Computed values

rhombohedral HfMgO3 [R-3] was studied in TM, where its formation energy equals -3.3 eV/atom. Within PBEsol, the (101) surface of Fe5Ir [P4/mmm] (10.7 Å film) is found to have a work function φ of 4.3 eV. ScBi3S6 [R-3] was studied in r²SCAN, where its elastic stiffness coefficient c13 equals 46.75 GPa, its elastic stiffness coefficient c33 equals 69.87 GPa, its elastic stiffness coefficient c44 equals 19.88 GPa and its Poisson's ratio (Voigt–Reuss–Hill average) equals 0.348. Ga substituting for Sn in Zr5AgSn3 [P63/mcm] (16.7% Ga) was studied in LDA, where its density of electronic states g(E) within roughly 0.4 eV on either side of the Fermi level equals 0.778 states/eV per atom. Within PBEsol, the (010) monoclinic In3AsS3 surface [Cm] (t_film = 10.1 Å) is found to have a CBM depth below vacuum of 4.5 eV. monoclinic Co7Fe6Mn [P2/m] was studied in PBEsol, where its formation energy equals 0.0 eV/atom. Within HSE06, tetragonal Pb2HgBeS4 [P-42m] is found to have a theoretical band gap of 0.9 eV. Within HSE06, a substitutional Pd impurity at the Ni site (9-fold site) in monoclinic Ni2Pt2TiHf2As4 [Pm] (substituted fraction x = 1/6) is found to have a density of electronic states g(E) within roughly 0.4 eV on either side of the Fermi level of 0.192 states/eV per atom. tetragonal AlNiHf4 [P4/mcc] was studied in PET-OMat-S (machine-learned potential), where its formation energy equals -0.3 eV/atom. monoclinic AlZn2AgSe4 [Pm] was studied in r²SCAN, where its mean atomic volume equals 24 Å^3/atom. rhombohedral LiN3 [R-3m] was studied in WC (remark: doubtful: it includes the strain energy of another functional's geometry), where its formation energy equals -0.2 eV/atom. Experimentally, LiN3 (C2/m) has a formation enthalpy of 10.8 kJ/mol (298 K). Within HSE06, a neutral Cd interstitial in tetragonal Cd4OF6 [P4_2/nmc] (44-atom simulation cell) is found to have a theoretical largest spacing between adjacent energy levels near the Fermi level of 2.859 eV and a theoretical energy of the lowest unoccupied state relative to the highest occupied state of 0.642 eV. Within AM05, the (100) tetragonal Pd6MnMg surface [I4mm] (t_film = 3.9 Å) (remark: doubtful: it includes the strain energy of another functional's geometry) is found to have a surface formation energy of 1.8 J/m². FeCo5Pt6 [P4/mmm] was studied in PBEsol, where its density of electronic states g(E) within roughly 0.4 eV on either side of the Fermi level equals 1.123 states/eV per atom, its spin polarization ratio near the Fermi energy equals -51.88 %, its isotropic shear modulus μ (Hill approximation) equals 123.1 GPa, its Young's modulus (Voigt–Reuss–Hill average) equals 317.2 GPa, its elastic stiffness coefficient c11 equals 478.5 GPa and its elastic stiffness coefficient c12 equals 107.3 GPa. Within r2SCAN+rVV10, O substituting for N (6-fold site) in Ca3NbN3 [Cmcm] (1 in 12) (remark: doubtful: the cell isn't fully relaxed) is found to have a net μ_spin per cell of 0.704 μB and a largest local magnetic moment (spin contribution) of 0.051 μB. Within r2SCAN+SOC, a neutral vacancy on the Ir sublattice (4-fold site) in tetragonal Sn2Ir2Ca [P4/nmm] (30-atom simulation cell, with respect to the elemental phases) (remark: doubtful: it includes the strain energy of another functional's geometry) is found to have a defect formation energy of 0.6 eV. Within SevenNet-l3i5 (machine-learned potential), Hf4Zr8AgAu3 [I4/mmm] is found to have an isotropic shear modulus μ (Hill approximation) of 29.51 GPa, a Young's modulus (Voigt–Reuss–Hill average) of 81.01 GPa, a Γ-point frequency of the computational cell's topmost phonon branch of 171.8 cm^-1, a mixing enthalpy with respect to P4/mmm HfZr2Ag and P4/mmm HfZr2Au of 2.900 meV atom⁻¹, a Poisson's ratio (Voigt–Reuss–Hill average) of 0.373 and a longitudinal sound speed in the polycrystalline material of 3.754 km/s. Within optB88-vdW, orthorhombic AlLuSi [Cmcm] is found to have a theoretical band gap of 0.0 eV. the (11-20) hexagonal Al2Pd4YCa surface [P-6m2] (t_film = 6.5 Å) was studied in mBEEF, where its work function φ equals 3.8 eV. AgAu5Cu [Imm2] was studied in PBEsol, where its mean atomic volume equals 16 Å^3/atom. A substitutional Sn impurity at the vanadium site (site 1 of 2) in monoclinic V2Nb2SrO11 [Cm] (substituted fraction x = 1/4) was studied in HSE06, where its energy of substitution equals 6.7 eV. monoclinic BeSnPbSe3 [P2_1/m] was studied in PBEsol, where its a-axis lattice constant equals 8.841 Å, its lattice parameter b equals 3.953 Å, its lattice parameter c equals 8.993 Å, its mass per unit volume equals 6.102 g cm⁻³, its avg. NN distance r_NN equals 2.529 Å and its lattice parameter β (conventional cell) equals 97.97 °. Within HSE06, the (010) triclinic ordered In0.5Al0.5Se surface [P-1] (t_film = 15.1 Å) is found to have a CBM depth below vacuum of 3.9 eV. The (001) surface of Ba2MoO4 [I4/mmm] (20.2 Å film) was studied in PBEsol, where its surface formation energy equals 0.5 J/m².